{"formula": "alpha-quartz silicon dioxide", "sg": "No. 154", "case": "Li interstitial complexed with S on the O site, net spin moment: 0 μB for charge +1, 1 μB for charge 0", "xc": "HISS", "remark": "one charge is never the lowest (negative U); the pair isn't bound at some charges; one vibration describes it poorly; from an extrapolated curve; such values missed their lab check", "S (q = 0, from the q = +1 geometry)": 95}
{"formula": "sapphire (aluminium oxide)", "case": "Ag interstitial, μ_tot(q = 0) = 1 μB, μ_tot(q = -1) = 0 μB, q = 0 in a metastable atomic configuration", "xc": "r2SCAN", "remark": "one charge is never the lowest (negative U); one vibration describes it poorly; such values missed their lab check", "S (q = 0, from the q = -1 geometry)": 57, "effective vibrational quantum ħΩ at charge 0 along the generalized coordinate Q between charge states 0 and -1 [meV]": 26, "S (q = -1, from the q = 0 geometry)": 32, "effective vibrational quantum ħΩ at charge -1 along the generalized coordinate Q between charge states 0 and -1 [meV]": 42, "spectral width of the emission at T = 0 K (h⁺ capture, initial q = -1) [eV]": 0.62}